DFT results

Al,Ti-codoped polar orthorhombic (Pca2_1) ZrO2 with Al on 12.5% and Ti on 6.25% of the cation sites and compensating vacancies on 3.12% of the O sites (fully relaxed Zr26Al4Ti2O62 supercell, one special quasi-random structure) was studied in r²SCAN+rVV10, where its effective number of nearest neighbors of O equals 3.0 and its average bond length of O equals 2.069 Å.
polar orthorhombic (Pca21) Hf0.5Zr0.5O2 with Sm on 18.8% of the cation sites and compensating vacancies on 4.69% of the O sites (stress-free, one quasi-random Hf13Zr13Sm6O61 cell) was studied in r²SCAN+rVV10 (remark: the polar phase is strongly distorted; a more distorted form of the stress-free polar phase is lower), where its effective number of nearest neighbors of O equals 3.3 and its average bond length of O equals 2.152 Å.
vacancy-compensated Ni-doped Hf0.5Zr0.5O2 (monoclinic, P21/c) with 9.38% Ni on cation sites and 4.69% vacancies on O sites (fully relaxed Zr15Hf14Ni3O61 supercell, one special quasi-random structure) was studied in r²SCAN+rVV10, where its effective number of nearest neighbors of O equals 3.4 and its average bond length of O equals 2.117 Å.
Within r²SCAN+rVV10, the antipolar Pbca phase of Hf0.5Zr0.5O2 with 6.25% Si substitution on the cation sublattice (in-plane lattice fixed to the polar phase's (001) plane at +1% biaxial strain, most stable orientation of this phase, one Hf15Zr15Si2O64 special quasirandom structure) is found to have an effective number of nearest neighbors of O of 3.1 and an average bond length of O of 2.093 Å.